GaN (P63mc) with Sb on 6.25% of the N sites (2.7×10²¹ cm⁻³), periodic array of neutral dopants, at the undoped r2SCAN lattice, no spin-orbit coupling by TASK on r2SCAN geometries (remark: not checked against measurements; the valence band edge is ill-defined) → theoretical mean energy of the third-lowest impurity band in the gap (above the valence band edge) 1.59 eV, theoretical bottom of the third-lowest impurity band in the gap (above the valence band edge) 0.73 eV, theoretical top of the third-lowest impurity band in the gap (above the valence band edge) 2.25 eV, filling of the third-lowest impurity band in the gap 100 %, share on Sb of the third-lowest impurity band in the gap 42 %, share on Sb's neighbors of the third-lowest impurity band in the gap 22 %